Calculated properties

A C atom (bonded to 1 H at 1.11 Å and 3 Si at 1.88 to 1.91 Å; bonded to the added H; 0.6 Å into the 4H-SiC from the interface at the Si face (0001) of 4H-SiC) at Al on Si's site with added H (charge 0; 1.5 Å into the 4H-SiC from the interface at the Si face (0001) of 4H-SiC) in a stack of nitrided SiO2 on the polar faces of 4H-SiC was studied in HSE06 ΔSCF (remark: atoms' shifts narrowly missed their lab check; one small model of the interface), where its C 1s core-level shift relative to the same atom in the defect-free structure equals 0.26 eV.

Within RPBE ΔSCF on r2SCAN+rVV10 geometries, a W atom (in Cl4W; bonded to 4 Cl, and to 5 Co of the surface) of reacted WCl6 (split into Cl4W (on Co) and 2 × Cl (on Co)) on bare (0001)-oriented cobalt surface (θ = 1.19 nm⁻²) (remark: its lab check passed, but had no case like this; its calibration, in a metal, may not carry over; other products may be lower; about the mean of a spin-split line; less sure for a transition metal in a compound) is found to have a W 4f7/2 binding energy (referenced to the Fermi level, calibrated to one measured line) of 32.05 eV.

Within r2SCAN + Landauer transport, the Σ7 (321) symmetric tilt boundary about [$\bar{1}$11] in CsCl-type NiAl with manganese in place of aluminum (solute concentration per unit boundary area: 1.09 nm⁻²) (remark: this method missed its lab check on pure metals' clean boundaries; what a magnetic solute adds depends strongly on the functional; may not be converged) is found to have a ΔRA relative to the clean boundary of 0.028 fΩ m², an area-specific resistance of 0.768 fΩ m², a mean electron reflectivity of 44.5 % and a Landauer–Büttiker conductance per unit area of 0.5794 ×10¹⁵ S/m².

A Ga atom (bonded to 4 O at 1.80 to 1.95 Å) in amorphous GaZnO_x (Ga/Zn = 1/1) (pristine, quenched model 8) was studied in r2SCAN with semicore states (remark: such values missed their lab check; a learned potential made the glass), where its ⁷¹Ga NMR quadrupolar coupling parameter C_Q equals -22.6 MHz.

gaseous Mg(CF3)Cl (name: chloro(trifluoromethyl)magnesium) was studied in binary-encounter-Bethe (BEB) theory on Hartree-Fock orbitals with an ωB97M-V threshold (remark: this method missed its lab check), where its peak total electron-impact ionisation cross-section equals 9.49 Å².

An O atom (bonded to 4 In; 2.88 Å from the defect) at an O vacancy holding one H (charge +1; as H on metal; the missing O was bonded to 3 In; nearest metals In at 2.1 Å, In at 2.2 Å, In at 2.2 Å, In at 3.0 Å and In at 3.5 Å) in In-Ga-Zn oxide (amorphous, 4:1:1 metal atomic ratio) was studied in HSE06 on r2SCAN geometries (remark: such values missed their lab check; a learned potential made the glass), where its ¹⁷O quadrupolar coupling constant C_Q equals 2.12 MHz.

Within r2SCAN ΔSCF, $\mathrm{V_{N}}$–$\mathrm{Hf_{Al}}$ in 2H-aluminium nitride (charge -2, atom: Al with 3 N at 1.97 to 1.98 Å, 1.8 Å from the defect) (remark: such values missed their lab check, which had only other elements) is found to have an Al 2p core-level binding energy shift from the defect-free crystal of -2.10 eV, an Al 2p BE shift due to initial-state effects, relative to the perfect lattice of -1.52 eV and a ΔE$_B$(Al 2p) due to final-state effects (vs. the pristine host) of -0.58 eV.

gaseous PH2SiHCl2 was studied in ωB97X-D3(BJ), where its permanent dipole moment equals 1.81 D.

An O atom (bonded to 4 Zn; 3.02 Å from the defect) at an O vacancy holding one H (charge -1; as H on metal; the missing O was bonded to 5 Zn; nearest metals Zn at 2.0 Å, Zn at 2.0 Å, Zn at 2.2 Å, Zn at 2.4 Å and Zn at 2.5 Å) in amorphous Ga-Zn oxide (Ga:Zn = 1:5) was studied in LAK on r2SCAN geometries (remark: such values missed their lab check; a learned potential made the glass; it may ionize in a larger cell; metals trap two of the electrons, and in HSE06 such forms are almost never as stable as charge +1), where its ¹⁷O quadrupolar coupling constant C_Q equals -0.60 MHz.

Within r2SCAN on r2SCAN+rVV10 geometries, a surface W atom (bonded to 2 O, H and 10 W; 1.2 Å below the adsorbate-free surface's top heavy atom; one of 2 alike) beside the adsorbed product of the step H2 → H* + H* (H2 dissociates at a bond to H) on half-monolayer (2×1) phase of O in triply coordinated sites on W(110) (θ = 0.88 nm⁻²) (remark: the product may have lower forms) is found to have a Bader charge on W in the ground state of 0.76 e and a Bader charge of W with the core hole (hole charge included) of 0.20 e.

CH$_4$ on Pt(111) bearing a (2×2) quarter layer of O at fcc sites (associative (non-dissociative) adsorption at 0.94 nm⁻²) was studied in r2SCAN+rVV10 (remark: not checked against measurements), where its electronic adsorption energy ΔE$_{ads}$, exothermic negative equals -0.26 eV.

Within PBEsol on r2SCAN geometries, Ca on Nb's site in NbAl3 in I4/mmm (remark: not checked against measurements) is found to have a Ca impurity formation energy, referenced to bulk Ca and bulk Nb of 2.31 eV.

Within HSE06//r2SCAN+rVV10, the reaction H(g) → H(surface) on 4H-SiC(000$\bar{1}$) surface with every top C atom bearing one H, once 2.0 H/nm² have been adsorbed (surface unit cell of 0.98 nm²) (remark: r2SCAN+rVV10 missed its lab check on metals; a rebuilt layer, which a real surface needn't reach; on the hexagonally stacked one of this polytype's two terraces) is found to have a mean energy change of the reaction on going from zero to this coverage of -1.91 eV.

the reaction Ir(acac)(CO)2* → Ir(CH3C(O)CC(CH3)O)(CO)2* + H* on Ir(211) precovered with 1.6 acac per nm² (1.82 nm² cell, acac: acetylacetonate) was studied in r2SCAN+rVV10//rev-vdW-DF2 (remark: the same calculation in rev-vdW-DF2 missed its lab check on clean surfaces' barriers; the layer rearranges into a higher form than its reference, and a lower one may exist; the layer has a lower arrangement that the search missed; the search may have missed a lower arrangement of the layer), where its activation energy (E$_a$) relative to the adsorbed reactant state equals 0.43 eV.

Within HSE06-D3(BJ)//r2SCAN+rVV10 with a ωB97M-V cluster correction, the etch step (*NH)SiF2(CH3) + HCl(g) → *NH2 + SiClF2(CH3)(g) (HCl breaking the last Si-N back bond) on α-cristobalite SiO$_2$(101) surface with 4.9 single silanols/nm² (1.63 nm² supercell) (remark: r2SCAN+rVV10 missed its lab check on barriers; a higher saddle may lie on the way; the saddle covers only a later part of the step) is found to have an activation energy E$_a$ with respect to the adsorbed reactant state of 0.43 eV, a barrier height relative to the separated reactants of 0.14 eV and an overall energy barrier (largest increase from any state to a subsequent one, including desorption) of 0.51 eV.

Within LAK on r2SCAN geometries, an In atom (bonded to 4 O; to 5 O without the defect; 2.58 Å from the defect) at an O vacancy (charge +2; the missing O was bonded to 4 In; nearest metals In at 2.2 Å, In at 2.6 Å, In at 2.7 Å, In at 3.1 Å and In at 3.6 Å) in In-Ga-Zn oxide (amorphous, 3:1:1 metal atomic ratio) (remark: such values missed their lab check, which had only other elements; a learned potential made the glass) is found to have a ¹¹⁵In C_Q of 284 MHz.

a Si dangling bond (backed by two Si and one Ge) with added NH2 near the interface of SiO2 on Si0.5Ge0.5(001) strained to Si (0.8 Å into the Si0.5Ge0.5 from interface 2) was studied in HISS (remark: one site in one model; shallow levels aren't counted; a lower structure may be missing; its depth differs with its charge), where its charge state with the lowest formation energy at every Fermi level in the Si$_{0.5}$Ge$_{0.5}$ gap equals 0.00 e.

Si on the Hf sublattice at the 180° domain boundary on (010) in polar orthorhombic HfO$_2$ (Pca2_1, No. 29) (tetragonal pattern kept, polar layers in register, +1% biaxial strain across the polar axis, charge 0, defect at (0, 0, 0) of the non-polar parent cell, one defect per 53 Å² of wall, wall moving with O staying in its cation tetrahedron) was studied in r2SCAN on r2SCAN+rVV10 geometries (remark: not checked against measurements; the wall slides freely from some places), where its highest overall energy barrier for domain-wall motion past the defect in the easier direction equals 1.210 eV and its E$_a$ for domain-wall motion past the defect (overall, hard direction) equals 1.211 eV.

Within rev-vdW-DF2, a substitutional Sc impurity at a lattice site 4.3 Å beneath the (111) surface of Rh (remark: this method missed its lab check on pure metals) is found to have a Sc-for-Rh substitution energy vs. solid scandium and rhodium of -1.99 eV.

Within PBEsol + transition-state theory with r2SCAN vibrations, the silicon vacancy on the silicon-terminated (112) face of MoSi$_2$ (C11b) (surface atoms displaced to the lowest-energy structure found in the as-cut cell) (remark: the same calculation in r2SCAN missed its lab check on pure metals' adatoms; may depend on the cell's size; this form of the face wouldn't be stable in equilibrium) is found to have a decimal logarithm of the defect diffusivity in cm²/s for surface migration along [11$\bar{1}$] at 300 °C of -11.0.

the reactant complex of the gas-phase protolysis Sc(Me-amd)3 + N2H4 → Sc(Me-amd)2(NH2NH) + HMe-amd (singlet; HMe-amd: N,N'-dimethylacetamidine, Me-amd: N,N'-dimethylacetamidinate) was studied in PW6B95-D3(BJ)//ωB97X-D3(BJ) (remark: not checked against measurements), where its relative enthalpy at 298 K (vs. separated reactants) equals -56.0 kJ/mol.

$\mathrm{Mg_{Al}}$–$\mathrm{Cl_{O}}$ in sapphire (aluminum(III) oxide) (charge +1, spin 1/2, about C1 symmetry, nucleus: O with 3 Al at 1.85 to 1.96 Å and 1 Mg at 2.22 Å, 2.65 Å from the atom with the most spin) was studied in HSE06 (remark: this charge is never the stable one), where its site-projected net spin of p character (PAW sphere) equals 0.025 electrons.

the gas-phase dissociation Hf(NMe2)3(OSiH3)⁺ → Hf(NMe2)3 + SiH3O⁺ (rearranged) was studied in ωB97M-V//ωB97X-D3(BJ) (remark: not checked against measurements), where its dissociation energy D_0 equals 5.15 eV.

Cu diffusion along the coincidence interface of Rh(111) with N-terminated TiN(111) (matched at 16:13 surface cells, rotated by 13.9°, TiN strained by -0.4% and -0.4%) was studied in r²SCAN (remark: this method missed its lab check; an idealized interface), where its migration energy of the substitutional copper–rhodium vacancy complex along [$\bar{1}$01] equals 1.54 eV and its migration energy of the substitutional copper–rhodium vacancy complex along [1$\bar{2}$1] equals 1.54 eV.

Within RPBE//rev-vdW-DF2, the reaction Ru(chd)(CO)3* → Ru(cyclo[CH2CHCHCHCHCH])(CO)3* + H* on Ru(10-15) precovered with 1.2 chd per nm² (1.69 nm² cell, chd: 1,3-cyclohexadiene) (remark: no saddle, as the path falls straight to the products) is found to have an energy of the highest point on the proposed path relative to the gas-phase reactant of -0.39 eV.

Within HSE06-D3(BJ)//r2SCAN+rVV10, the reaction Mg(C5H5)2(g) + H* → MgC5H5* + C5H6(g) (exchange with a surface group; the molecule's C atom bonds to the surface group's H atom, and the rest of the molecule stays on the surface) at a surface N adatom on N-adatom 2×2 surface of GaN(0001), covered with H (surface cell area 1.05 nm²) (remark: not checked against measurements; a bond of the adsorbed molecule has already changed) is found to have an adsorption energy prior to reaction, negative for binding of -1.26 eV.

Within PBEsol at r2SCAN's lattice, $\mathrm{C_{O}}$–$\mathrm{Be_{Ga}}$ in monoclinic gallium sesquioxide (charge +1, at a 4-fold site of Ga, 4-fold site of Ga and a 3-fold site of O, C1 symmetry) is found to have a d(C–O) at the defect of 1.272 Å and an average Be–O bond length over 2 bonds to the defect Be of 1.537 Å.

Within RPBE//rev-vdW-DF2, ZrHF$_3$ adsorbed on Al-terminated D023-ZrAl$_3$(110) (remark: the same calculation in rev-vdW-DF2 missed its lab check) is found to have a reaction energy of formation from solid zirconium, gaseous HF and gaseous H$_2$ of -5.94 eV.

O-vacancy defect near the interface of an amorphous ZrO$_2$ film on amorphous SiO$_2$ (distance from interface 1 into the amorphous ZrO$_2$: 1.2 Å) was studied in TASK (remark: one site in one model; shallow levels aren't counted; the defect moves or rebonds away from this site; a lower structure may be missing), where its thermodynamically stable charge state with E$_F$ at the valence band maximum of amorphous ZrO$_2$ equals 2 e and its equilibrium defect charge in the n-type limit, E$_F$ = E$_C$ of amorphous ZrO$_2$ equals 0.00 e.

$\mathrm{Ge_{Y}}$–$\mathrm{F_{O}}$ in cubic yttrium sesquioxide (charge -1, spin 1/2, on the Y site with 6 O at a mean 2.28 Å, about C1 symmetry, nucleus: F with 3 Y at 2.20 to 2.38 Å, part of the defect, 2.93 Å from the atom with the most spin) was studied in HSE06 (remark: in a test radical the isotropic part was over 25% off the all-electron value), where its ¹⁹F isotropic hfc constant equals -28.2 MHz and its axial component b of the fluorine-19 hyperfine interaction (A∥ = a$_{iso}$ + 2b) equals -4.00 MHz.

Within r2SCAN on HSE06 geometries, $\mathrm{Lu_{Hf}}$–$\mathrm{F_{O}}$ in monoclinic hafnium(IV) oxide (charge -1, spin 1/2, on the O site with 3 Hf at a mean 2.08 Å, about C1 symmetry, nucleus: O with 4 Hf at 2.12 to 2.29 Å, 2.13 Å from the atom with the most spin) is found to have a nuclear quadrupole coupling constant of ¹⁷O of 0.33 MHz and a spin density integrated over the atom's Voronoi cell of 0.085 electrons.

The point defect $\mathrm{Nb_{Sc}}$ in ordered Sc$_{0.125}$Al$_{0.875}$N in Cm (ordered alloy) was studied in r²SCAN (remark: the spin is unsure), where its N$_{unpaired}$ (q = +2) equals 0.0, its N$_{unpaired}$ (q = +1) equals 1, its N$_{unpaired}$ (q = 0) equals 2, its N$_{unpaired}$ (q = -1) equals 3, its on-site magnetic moment of Nb in the +1 charge state, integrated over the PAW sphere equals 0.70 Bohr magnetons and its on-site magnetic moment of Nb in the 0 charge state, integrated over the PAW sphere equals 1.33 Bohr magnetons.